Compound; Case; Functional; Remark; Offset of the highest occupied level from that of the polar Pca2_1 phase, aligned at the anions [eV]; Conduction band minimum relative to that of the polar Pca21 phase (aligned at the anions) [eV]
antipolar Pbca-Hf0.5Zr0.5O2 with 3.12% of the host cations replaced by germanium and 3.12% by titanium; stress-free, one quasi-random Hf15Zr15GeTiO64 cell; HSE06 on r2SCAN+rVV10 geometries; not checked against measurements; 0.01; 0.03
Si/Ti co-substituted HfO2 (monoclinic, P21/c) with cation fractions of 3.12% and 3.12%, respectively; stress-free, one quasi-random Hf30SiTiO64 cell; HSE06 on r2SCAN+rVV10 geometries; not checked against measurements; 0.08; 0.12
monoclinic P21/c phase of HfO2 with 3.12% of the O atoms removed for charge compensation and 12.5% of the cations replaced by Y, layer by layer, in adjacent cation planes normal to the b axis of the ferroelectric phase; stress-free, Hf28Y4O62 cell; HSE06 on r2SCAN+rVV10 geometries; not checked against measurements; 0.02; -0.22
Pbcn-phase HfO2 with Ba and Mo substituting 6.25% and 6.25% of the cations, respectively; stress-free, one quasi-random Hf28Ba2Mo2O64 cell; HSE06 on r2SCAN+rVV10 geometries; not checked against measurements; -0.24; 0.22